tetragonal Cu5 Sb1 Sn1 (P4/mmm) | DFT (LDA) | density of states within about 0.2 eV of the Fermi level 0.271 states/eV per atom
rock salt zinc(II) oxide, shear strain of +3.6% between the [110] and [001] directions | rMGGAC | calculated smallest direct gap 2.861 eV; vs expt.: unstrained ZnO (P63mc): band gap 3.2 eV (300 K)
TaNb2W2Mo (Cmmm) | r2SCAN+SOC | volume 17 Å³/atom
Ba4PBiO (I4mm) | DFT (r2SCAN) | mean electron mass 0.26 m_e
orthorhombic Au1 Lu1 O1 S1 (Cmme), lattice fixed to that of LaAuOS | RS-DDH | calculated smallest direct gap 1.226 eV
orthorhombic Au1 Cs1 Hg1 Te2 (Cmme) | vdW-DF-cx | energy of formation -0.5 eV/atom
tetragonal Ni4 W1 (I4/mmm), lattice fixed to that of WRh4 | MACE-MPA-0 (machine-learned potential) (remark: without LO-TO splitting) | top optical phonon 146 cm-1
Rb2LiYF6 (Fm-3m) | DD-RSH-CAM | calculated band gap 13.2 eV